Calculated properties

Task: estimate the HSE result for NiZrSi (P63mc).
Answer: B0 167 GPa

Q: What does EAM (force field) give for Al3CuAuNiZr3 (P-6)?
A: The B0 is 109 GPa.

Q: What does GGA-PBEsol give for W2Ru5Cu (Amm2)?
A: The B0 is 320 GPa.

Task: estimate the GGA-PBEsol result for Nb6PtAu (Pm-3).
Answer: B0 214 GPa

Q: What does EAM (force field) give for CoFe4Zr (R3m)?
A: The B0 is 202 GPa.

Q: What does HSE give for Sr2SnAgN (P4/mmm)?
A: The B0 is 50 GPa.

Task: estimate the PET-OMAD-S (machine-learned potential) result for ordered Sn0.6Ge0.4 (R3m).
Answer: B0 46 GPa

Q: What does GGA-PBEsol give for Ti2Ta3 (R-3m)?
A: The B0 is 170 GPa.

Q: What does GGA-PBEsol give for GaSc2N3 (P21/m)?
A: The B0 is 213 GPa.

Task: estimate the r²SCAN result for ordered Sc0.5In0.5N (Cmmm).
Answer: B0 198 GPa

Task: estimate the PET-OMat-S (machine-learned potential) result for NbCo2Si2 (I4/mmm).
Answer: B0 199 GPa

Q: What does PET-OMAD-S (machine-learned potential) give for ordered Mg0.5Zn0.5Ag (Fm-3m)?
A: The B0 is 86 GPa.

Task: estimate the PET-OMAD-S (machine-learned potential) result for ordered ZnSe0.5Te0.5 (P3m1).
Answer: B0 55 GPa

Task: estimate the GGA-PBEsol result for Al3CoSc3Ge2 (P-62m).
Answer: B0 109 GPa

Task: estimate the HSE result for LuNbN2 (P63/mmc).
Answer: B0 267 GPa

Task: estimate the GGA-PBEsol result for InCuSb (P4/nmm).
Answer: B0 74 GPa

Task: estimate the r²SCAN result for Pb2Ag4S2Te3Se (P1).
Answer: B0 43 GPa

Q: What does PET-OMat-S (machine-learned potential) give for AuPt2Y2 (Immm)?
A: The B0 is 108 GPa.

Q: What does MACE-MPA-0 (machine-learned potential) give for Zn3Mg2SSe4 (Cm)?
A: The B0 is 53 GPa.

Task: estimate the GGA-PBEsol result for HfPb2GeO8 (Imm2).
Answer: B0 172 GPa

Task: estimate the GGA-PBEsol result for CaSr3S4 (P4/mmm).
Answer: B0 55 GPa

Q: What does SevenNet-l3i5 (machine-learned potential) give for SnAlNaS4 (I-4)?
A: The B0 is 22 GPa.

Task: estimate the GGA-PBEsol result for AlIrRu4Mo2 (R-3m).
Answer: B0 282 GPa

Q: What does PET-OMAD-S (machine-learned potential) give for Sn5Ge4Pb3 (P3m1)?
A: The B0 is 41 GPa.

Q: What does GGA-PBEsol give for HgAcO6I (P312)?
A: The B0 is 110 GPa.

Q: What does SevenNet-l3i5 (machine-learned potential) give for Li2AlF6 (P-3m1)?
A: The B0 is 26 GPa.

Q: What does rVV10 give for Ag2HOCl (P4mm)?
A: The B0 is 42 GPa.

Q: What does GGA-PBEsol give for InAl2Co3Ir3Sc3 (Imm2)?
A: The B0 is 180 GPa.

Task: estimate the MACE-MPA-0 (machine-learned potential) result for Al3InP2Sb2 (C2).
Answer: B0 66 GPa

Q: What does GGA-PBEsol give for Pb3ZnTe4 (C2/m)?
A: The B0 is 47 GPa.

Q: What does PET-OMAD-S (machine-learned potential) give for TaScP2 (R-3m)?
A: The B0 is 140 GPa.

Q: What does GGA-PBEsol give for YV2Ge2 (I4/mmm)?
A: The B0 is 131 GPa.